Calculated properties

When magnesium tin selenide (Mg3SnSe4) in I-42m is calculated with r2SCAN+D3(BJ), the calculated energy gap is 1.29 eV. When a (010) slab of ordered In0.5Ga0.5P0.75As0.25 in Cm (6.0 Å film) is calculated with HISS, the valence band maximum below the vacuum level is 6.13 eV. We ran r²SCAN on ordered Ta1.5Nb1.5In in I4mm and found that its density is 11.62 g/cm^3, its nearest-neighbor distance averaged over all atoms is 2.870 Å, its cell parameter a is 4.850 Å, its c is 12.77 Å, its avg. distance from Ta to its 9 NNs is 2.889 Å and its avg. distance from Nb to its 9 NNs is 2.912 Å. When ordered Cs0.25Rb0.75PbBr3 in Im-3m is calculated with r²SCAN, the conduction-band effective mass is 0.22 m0. We ran HSE06 on a (100) slab of zirconium titanium nitride (Zr2TiN) in Immm (9.9 Å film) and found that its calculated energy gap is 0.00 eV. When TiAlV2C4 in C2/m is calculated with PBEsol, the E_form is -0.38 eV/atom. When Rh6NiAl5 intermetallic in Cmmm is calculated with PBEsol, the density of electronic states g(E) within roughly 0.4 eV on either side of the Fermi level is 0.541 states/eV per atom, the spin polarization near EF is -25.74 %, the shear modulus (VRH average) is 103.1 GPa, the modulus of elasticity (Hill average) is 266.9 GPa, the highest spin magnetic moment among all atomic sites is 0.531 μ_B and the Voigt-Reuss-Hill Poisson ratio ν_VRH is 0.295. When a Sr-on-La substitution (12-fold site) in MgLaSn2 intermetallic in I-42m (1 in 8) is calculated with r²SCAN, the energy of substitution is 0.84 eV. We ran PBEsol on a Zn-on-Ta substitution in cubic double perovskite TaAlSr2O6 (1 in 4) and found that its highest spin magnetic moment among all atomic sites is 0.255 μ_B. When a (11-20) slab of Ti2Co3Al2 intermetallic in R3m (4.1 Å film) is calculated with r²SCAN (remark: doubtful), the density of electronic states g(E) within roughly 0.2 eV on either side of the Fermi level is 0.750 states/eV per atom, the spin polarization near EF is -7.79 % and the highest spin magnetic moment among all atomic sites is 1.741 μ_B. When a neutral Sb vacancy (site 2 of 6) in ordered In0.25Ga0.25Al0.5Sb in Amm2 (32-atom cell) is calculated with HSE06, the calculated HOMO-LUMO gap is 0.000 eV. When a Cu-on-Ag substitution (site 1 of 2) in HgAg2Br2I2 in C2 (1 in 10) is calculated with r2SCAN+D3(BJ), the energy of substitution is 0.22 eV. We ran HSE06 on tin fluoride (SnF3) in Fm-3m and found that its calculated min. direct gap is 4.906 eV. We ran r2SCAN+D3(BJ) on an As-on-S substitution in V2CS2 in R-3m (1 in 14) and found that its energy of substitution is 1.33 eV. We ran r²SCAN on a (110) slab of rutile MoO2 (9.8 Å film) and found that its nearest-neighbor distance averaged over all atoms is 1.963 Å, its slab thickness between the outermost nuclei is 8.905 Å and its shortest nearest-neighbor distance is 1.910 Å. We ran vdW-DF2 on V5Mo2 intermetallic in C2/m and found that its density of electronic states g(E) within roughly 0.2 eV on either side of the Fermi level is 1.176 states/eV per atom.